Computed values

Task: estimate the DFT-PBEsol result for Tl4CdHgSi2Te8 [P-42m].
Answer: median optical transition energy E_med 2.945 eV

Q: What does hybrid DFT (HSE06) give for Pb2 S3 Sn1 [Pmmn] (under biaxial strain of +1% in the (001) plane)?
A: The lattice constant a is 4.224 Å, the lattice parameter b is 12.66 Å, the c-axis length is 6.122 Å, the density is 6.385 g/cm³, the mean NN distance is 2.702 Å and the shortest Pb–X distance (X in the first shell) is 2.767 Å.

Task: estimate the DFT-PBEsol result for LuSF [R-3m] (+2.25% shear strain between [0001] and [11-20]) (remark: without LO-TO splitting).
Answer: highest-frequency Γ mode without LO–TO splitting 463 cm-1

Task: estimate the optB88-vdW result for Mo4InAlC2 [P-6m2].
Answer: volume per atom 14.1 Å³ per atom